Computed values

## Ti5Ir4Pt (P4/mmm)
r2SCAN results
net magnetization: 0.00 μB per atom

## Nb₄Ru₇Ge₆ (niobium ruthenium germanide) (No. 229)
r2SCAN results
niobium electric field gradient (Vzz): 19.3 ×10²¹ V/m²
EFG asymmetry (Nb): 0.00
Nb quadrupolar coupling magnitude: 150 MHz
frequency of the uppermost Nb NQR line: 24.9 MHz
germanium electric field gradient (Vzz): -0.36 ×10²¹ V/m²
EFG asymmetry (Ge): 0.00

## CsAgGa₂Br₈ (cesium silver gallium bromide) (No. 147)
r²SCAN+rVV10 results
average volume of cesium atoms by Bader partitioning: 38.9 Å^3
average volume of silver atoms by Bader partitioning: 20.0 Å^3
average volume of gallium atoms by Bader partitioning: 12.8 Å^3
average volume of bromine atoms by Bader partitioning: 36.6 Å^3

## MnSnVSe₃ (manganese tin vanadium selenide) (No. 63)
r2SCAN results
mean Bader charge on manganese atoms: 0.95 e
mean Bader charge on tin atoms: 0.50 e
mean Bader charge on vanadium atoms: 1.34 e
mean Bader charge on selenium atoms: -0.93 e

## Ca-Ni-Cu-Sn compound Ca₂NiCu₃Sn₄ (No. 115)
r2SCAN results
real relative permittivity (n² − k²) at 633 nm: -7.1
ε2 at 633 nm: 9.7

## NaPbCrCl6 (P-31c)
r²SCAN+U+rVV10 results
hole effective density of states (Nv) at room temperature: 5.2e+20 per cm³
energy separation to the next valence band of the same spin: 0.00 eV
energy separation between the spin-up and spin-down valence-band maxima: 0.31 eV

## CrNiPt2 (P4/mmm)
r2SCAN results
DOS(EF) (with SOC): 0.78 per eV per atom
spin-orbit-corrected cohesive energy E_coh: 4.87 eV/atom

## Mg2RhH5 (P4/nmm)
r2SCAN results
mass density: 3.65 g/cm3

## Y2Al2SnSi (Amm2)
r2SCAN results
real relative permittivity (n² − k²) at 633 nm: 4.6
ε2 at 633 nm: 23

## Cs₂HgGeS₄ (No. 5)
r²SCAN+rVV10 results
cell volume per atom: 30.3 Å3/atom

## Mg2Sn5 (P4/mbm)
r2SCAN results
ΔHf: 0.01 eV/atom

## La-Pt-Zn-Al compound La₂PtZn₃Al₄ (No. 115)
r2SCAN results
La 5d electron count per atom (filled states): 2.4
mean energy of the filled lanthanum 5d states measured from the Fermi level: -2.10 eV
La 4f electron count per atom (filled states): 0.1
mean energy of the filled lanthanum 4f states measured from the Fermi level: -1.66 eV
Pt 5d electron count per atom (filled states): 9.1
mean energy of the filled platinum 5d states measured from the Fermi level: -3.57 eV

## LaRh₂SbP (No. 129)
r2SCAN results
bare conduction-electron plasma energy Ep: 3.23 eV
minimum Drude plasma frequency over polarization directions: 1.99 eV
first (lowest) plasmon energy: 16.71 eV
absorptance averaged over the solar spectrum in the opaque limit: 49 %
luminous transmittance of a 10 nm thick film: 32 %
bandwidth of hyperbolic dispersion: 0.00 eV

## WPd2Pt3 (P2/m)
r2SCAN results
mean Bader charge on tungsten atoms: 1.17 e
mean Bader charge on palladium atoms: 0.02 e
mean Bader charge on platinum atoms: -0.40 e

## Sr₂BiF₈ (strontium bismuth fluoride) (No. 71)
r2SCAN results
position of the reflectivity dip: 520 nm
reflectivity at the bottom of the spectral dip: 4 %

## VCr2Ge (P42/mmc)
r2SCAN results
V 3d electron count per atom (filled states): 4.0
mean energy of the filled vanadium 3d states measured from the Fermi level: -1.85 eV
Cr 3d electron count per atom (filled states): 5.2
mean energy of the filled chromium 3d states measured from the Fermi level: -2.23 eV
Ge 4s electron count per atom (filled states): 1.3
mean energy of the filled germanium 4s states measured from the Fermi level: -10.06 eV

## Sc-Zn-Al compound ScZnAl (No. 71)
r2SCAN results
absorption cross section per particle volume (C_abs/V) for a small sphere immersed in water, 400 to 700 nm: 18 μm²/μm³
absorption cross section per particle volume (C_abs/V) for a small sphere immersed in water, 700 to 1350 nm: 6.5 μm²/μm³

## Li₂SrGeSe₄ (No. 121)
r²SCAN shifted to the HSE06 gap results
theoretical energy difference ΔE (absorption onset minus band gap): 1.11 eV
E_onset (direct absorption, α = 10/μm): 3.78 eV
α_direct at λ = 589 nm: 0.00 per μm
theoretical maximum power conversion efficiency of a 0.5 μm thick solar cell from direct absorption: 2.6 %

## C₂H₁₂FeN₁₀O₆ (No. 2)
r²SCAN+rVV10 results
CIELAB lightness: 40
CIELAB a* (+ red, − green): 1
CIELAB b*: -14
chroma in the CIE L*a*b* colour space: 14

## RbAgSe₄ (rubidium silver selenide) (No. 19)
r²SCAN+rVV10 results
Rb 4p electron count per atom (filled states): 6.0
barycentre of the filled part of the Rb 4p band referenced to the valence band edge Ev: -10.84 eV
Ag 4d electron count per atom (filled states): 9.8
barycentre of the filled part of the Ag 4d band referenced to the valence band edge Ev: -3.50 eV
Se 4p electron count per atom (filled states): 4.4
barycentre of the filled part of the Se 4p band referenced to the valence band edge Ev: -2.88 eV

## Nb₂Ni₃S₈ (niobium nickel sulfide) (No. 55)
r2SCAN results
average volume of nickel atoms by Bader partitioning: 11.1 Å^3
average volume of niobium atoms by Bader partitioning: 11.7 Å^3
average volume of sulfur atoms by Bader partitioning: 23.4 Å^3

## CrTiVTe₄ (chromium titanium vanadium telluride) (No. 8)
r2SCAN results
Cr 3d electron count per atom (filled states): 4.9
mean energy of the filled chromium 3d states measured from the Fermi level: -2.34 eV
Ti 3d electron count per atom (filled states): 2.8
mean energy of the filled titanium 3d states measured from the Fermi level: -1.99 eV
V 3d electron count per atom (filled states): 3.9
mean energy of the filled vanadium 3d states measured from the Fermi level: -1.64 eV

## Ra₂Te₃ (radium telluride) (No. 2)
r²SCAN+rVV10 results
average volume of radium atoms by Bader partitioning: 34.0 Å^3
average volume of tellurium atoms by Bader partitioning: 49.7 Å^3

## MgMnCm₂O₆ (No. 14)
r²SCAN+U results
electron effective mass: 8.10 m₀

## K2SrHfTe4 (P2/m)
r²SCAN+rVV10 results
electron effective mass: 0.51 m₀

## Ca3Pd7P2 (Cmmm)
r2SCAN results
real relative permittivity (n² − k²) at 633 nm: -2.9
ε2 at 633 nm: 17

## ordered Hf₀.₇₅Zr₀.₂₅Co (No. 166)
r2SCAN results
ε2^inter(3 eV): 20
ε2^inter(5 eV): 13

## NiPSe3 (C2/m)
r²SCAN+rVV10 results
net magnetization: 0.00 μB per atom

## monoclinic UFeGe
r2SCAN results
average volume of uranium atoms by Bader partitioning: 20.6 Å^3
average volume of iron atoms by Bader partitioning: 13.6 Å^3
average volume of germanium atoms by Bader partitioning: 19.7 Å^3

## Sr-Au-Al compound SrAu₅Al₃ (No. 63)
r2SCAN results
absorption cross section per particle volume (C_abs/V) for a small sphere immersed in water, 400 to 700 nm: 21 μm²/μm³
absorption cross section per particle volume (C_abs/V) for a small sphere immersed in water, 700 to 1350 nm: 3.9 μm²/μm³

## MnMoSe₄ (manganese molybdenum selenide) (No. 187)
HSE06 results
theoretical smallest valence-to-conduction band separation at the same k-point: 0.99 eV

## Ti5Sn3S (P63/mcm)
r2SCAN results
remark: metallic, and in good metals electrons carry most of the heat
K/G: 1.59
speed of longitudinal sound waves: 5.85 km/s
shear wave velocity: 3.42 km/s
average sound speed v_avg: 3.80 km/s
characteristic Debye temperature Θ: 432 K
glass limit of κ_lat: 1.0 W/(m K)